Calculated properties

| Crystal | Case | Theory | Remark | Result |
|---|---|---|---|---|
| gas-phase reaction Ba(acac)2 + H2O → Ba(OH)(acac) + Hacac | acac: acetylacetonato | ωB97M-V//PBE0-D3(BJ) | not checked against measurements | reaction enthalpy at 298 K 105.9 kJ/mol; Δ_rG (298 K, 1 bar) 93 kJ/mol; Δ_rG (500 K, 1 bar) 82 kJ/mol; Δ_rG (700 K, 1 bar) 70 kJ/mol |
| F in place of one N atom 2.1 Å below the TiN(100) surface | - | RPBE on rescaled rev-vdW-DF2 geometries | the same calculation in rev-vdW-DF2 missed its lab check on pure metals; magnetic, but relaxed without spin | substitution energy (F taken from gaseous HF minus ½ H2, N returned to gaseous NH3 minus 3/2 H2) 2.19 eV; impurity segregation energy, E(this site) − E(same site type 4.3 Å deep) 0.76 eV |
| amorphous In-Ga-Zn-O (In:Ga:Zn = 1:1:4) | In atom (bonded to 6 O; 3.50 Å from the defect) at interstitial H (charge -1; as H on metal; nearest metals Zn at 1.7 Å, In at 1.8 Å, Zn at 2.6 Å, Ga at 3.2 Å and Zn at 3.2 Å) | r2SCAN meta-GGA | such values missed their lab check, which had only other elements; a learned potential made the glass; usually not the lowest form at this charge | quadrupole coupling constant C_Q of ¹¹⁵In -346 MHz; quadrupolar asymmetry parameter η_Q 0.57 |
| the gas-phase oxidative addition Rh(MeCp) + HCl → RhH(MeCp)Cl | - | ωB97X-D3(BJ) | - | Rh partial charge in the first reactant (Hirshfeld scheme) 0.23 e; d(Cl–H) of the reacting bond in the second reactant 1.28 Å; Mayer bond index for the Cl-H bond that reacts in the second reactant 0.99; Hirshfeld partial charge on the Cl atom of the second reactant -0.13 e |